Simulation summary

When a sheet of WSSe (bilayer, 0° twist, Se atop S) is calculated with PBE+D3(BJ) (remark: doubtful), the IP is 5.77 eV.

When a sheet of CoBr2 is calculated with rev-vdW-DF2, the IP is 6.06 eV.

When a sheet of BiSbSe2Te (bilayer, 180° twist, Se on top of Sb) is calculated with revPBE+D3(BJ), the IP is 5.10 eV.

We ran r²SCAN on a sheet of tungsten(IV) sulfide (WS2) (bilayer, parallel stacking, S over S) and found that its IP is 5.68 eV.

We ran r²SCAN+rVV10 on a sheet of cadmium dichloride (CdCl2) (two monolayers stacked with a 180° twist, chlorine above deeper-lying chlorine) and found that its IP is 8.37 eV.

When a sheet of molybdenum(IV) telluride (MoTe2) (bilayer, parallel stacking, Te over Te) is calculated with LDA, the IP is 5.08 eV.

We ran PBEsol+D3(BJ)+SOC on a sheet of SnSSe (two layers, turned 180°, Se over Se) (remark: doubtful) and found that its IP is 6.20 eV.

We ran HSE06@PBE on a sheet of GaTe (two layers, turned 180°, Te over a hollow) and found that its IP is 5.05 eV.

We ran BLYP+D3(BJ) on a sheet of ordered InSe0.5S0.5 (remark: doubtful) and found that its IP is 5.78 eV.

We ran r²SCAN+rVV10 on a sheet of ZrSSe (180°-twisted bilayer, S-on-S stacking) (remark: doubtful) and found that its IP is 6.26 eV.

When a sheet of Bi2SeTe2 (two layers, turned 180°, Te over Se) is calculated with r²SCAN (remark: doubtful), the IP is 5.23 eV.

We ran PBE+D3(BJ) on a sheet of SbBiSeTe2 (bilayer, parallel stacking, Te over Te) (remark: doubtful) and found that its IP is 4.91 eV.